Computed values

Calculations on Pb<sub>Sn</sub> (site 3 of 4) in La<sub>3</sub>Ru<sub>2</sub>Sn<sub>7</sub> in P2/m (1 in 14) with r²SCAN+SOC yield a density of states within about 0.4 eV of the Fermi level of 0.587 states/eV per atom. With r²SCAN+D3(BJ), we obtain for a (11-20)-oriented surface of MgHfAs<sub>2</sub> in R-3m (9.5 Å film) a surface energy of 1.47 J/m2. With HSE06, we obtain for Mg4TeSeS10 in P-1 (remark: doubtful: it includes the strain energy of another functional's geometry) an energy of formation of -0.50 eV/atom. With HSE06, we obtain for Hg<sub>Zn</sub> in Y<sub>4</sub>ZnSe<sub>3</sub> in Pm-3m (1 in 4) a calculated gap between filled and empty levels of 0.000 eV. Calculations on a 2D sheet of SnS in Cmc2<sub>1</sub> (1 layer) with HISS yield an ionization energy of 5.37 eV. In the lab, SnS (Pnma) shows an ionisation energy of 4.71 eV (single crystal, 300 K, XPS). Calculations on Ti<sub>2</sub>CoCu in P4mm with r2SCAN yield a calculated band gap of 0.00 eV. Calculations on Ga substituting for Sn in Mg2SnSiP4 in I-4 (1 in 8) with PBEsol yield a substitution energy of 0.46 eV. Calculations on neutral V<sub>Zn</sub> in Rh<sub>4</sub>ZnGe<sub>2</sub> in P4/mmm (28-atom cell) with PBEsol yield a density of states within about 0.4 eV of the Fermi level of 0.468 states/eV per atom. With r2SCAN, we obtain for a (110)-oriented surface of Mg<sub>4</sub>Pd<sub>5</sub>Au in P4/mmm (4.5 Å film) a calculated band gap of 0.00 eV. Calculations on Sn<sub>Al</sub> (site 2 of 2) in Al<sub>2</sub>B<sub>3</sub>As<sub>3</sub>Sb<sub>2</sub> in C2 (1 in 10) with PBEsol (remark: doubtful: it relaxed to a cell whose proportions differ from the given one's by over 8%) yield a substitution energy of 1.55 eV. Calculations on a (110) surface slab of ScZrPtPd (about 9 Å thick, with Ni for the outermost Pd) with N12 yield a calculated band gap of 0.00 eV. Calculations on a (001)-oriented surface of Ca<sub>4</sub>Mg in P-42<sub>1</sub>c (11.5 Å film) with HSE06 yield a calculated band gap of 0.00 eV. Calculations on a (010)-oriented surface of Pd<sub>5</sub>Te in C2/m (4.0 Å film) with HSE06 (remark: doubtful: it includes the strain energy of another functional's geometry) yield a surface energy of 1.30 J/m2. Calculations on Cd<sub>3</sub>Hg<sub>2</sub>Te<sub>5</sub> in Cm with r2SCAN yield a calculated widest gap near the Fermi level of 0.405 eV and a calculated gap between filled and empty levels of 0.405 eV. With r2SCAN, we obtain for neutral V<sub>Hg</sub> in RhHg<sub>2</sub> in P4/mmm (24-atom cell, Rh-rich) a defect formation energy of 1.80 eV. Calculations on bcc Ta with HSEsol yield a density of states within about 0.4 eV of the Fermi level of 1.082 states/eV per atom. With HISS, we obtain for a (100)-oriented surface of TaRhNiZn in I-4m2 (7.7 Å film) a calculated band gap of 0.00 eV. With PBEsol, we obtain for Bi<sub>3</sub>Se<sub>3</sub>O in P6<sub>3</sub>/m a bulk modulus of 47 GPa. With HSE06, we obtain for Ge<sub>P</sub> in In<sub>4</sub>N<sub>2</sub>PAs in P3m1 (1 in 4) a density of states within about 0.4 eV of the Fermi level of 0.117 states/eV per atom. With r2SCAN, we obtain for Al<sub>Mg</sub> in MgCu<sub>2</sub>O<sub>3</sub> in Pmmn (1 in 8) a density of states within about 0.4 eV of the Fermi level of 0.397 states/eV per atom. Calculations on Sn<sub>Mg</sub> in Mg<sub>2</sub>SiO<sub>4</sub> in Fd-3m (1 in 16) with HSE06 yield a substitution energy of 6.94 eV. Calculations on BaGeAs in P-6m2 with PBEsol yield a lowest optical phonon at the zone centre (negative if imaginary) of 89.29 cm⁻¹. Calculations on neutral V<sub>Ga</sub> (site 1 of 3) in Ga<sub>6</sub>PAs<sub>5</sub> in P-4m2 (24-atom cell, from the pure elements) with PBEsol yield a defect formation energy of 3.30 eV. With HSE06, we obtain for ZrCo<sub>4</sub>Au in F-43m a density of states within about 0.4 eV of the Fermi level of 0.365 states/eV per atom, a spin polarisation near the Fermi level of -4.95 % and a largest spin moment on one atom of 2.031 μB. Calculations on a (110)-oriented surface of Hf<sub>2</sub>ZrNi in P4/mmm (4.5 Å film) with r2SCAN yield a density of states within about 0.2 eV of the Fermi level of 0.998 states/eV per atom. Calculations on Ni<sub>Rh</sub> in InRhF<sub>6</sub> in R-3 (1 in 4) with PBEsol (remark: doubtful) yield a substitution energy of -0.36 eV. With HSE03+SOC, we obtain for a (101)-oriented surface of IrIn<sub>2</sub> in I4/mcm (10.7 Å film) a calculated band gap of 0.00 eV. Calculations on CaInGe in P6<sub>3</sub>/mmc with r2SCAN yield a density of states within about 0.4 eV of the Fermi level of 0.190 states/eV per atom. Calculations on the (11-20) surface of Cs2Y2S3Te in P3m1 (4.1 Å film) with HISS+SOC yield a calculated smallest direct gap of 3.440 eV. With r²SCAN+SOC, we obtain for a (110)-oriented surface of TaNbWMo in P4mm (11.3 Å film) a work function of 4.65 eV. With PBEsol, we obtain for RhCu in I4<sub>1</sub>/amd a density of states within about 0.2 eV of the Fermi level of 1.346 states/eV per atom, a mean Fermi velocity of 2.262 10⁵ m/s, a shear modulus (Hill average) of 81.49 GPa, a Young's modulus (Hill average) of 218.3 GPa, an elastic constant C11 of 283.7 GPa and an elastic constant C12 of 199.3 GPa. With HSE06, we obtain for neutral V<sub>Te</sub> (site 2 of 8) in CdHgZn<sub>6</sub>Te<sub>8</sub> in Cm (32-atom cell) a mean outward shift of the defect site's first shell of neighbours of -0.037 Å and a largest shift of a host atom of 1.319 Å.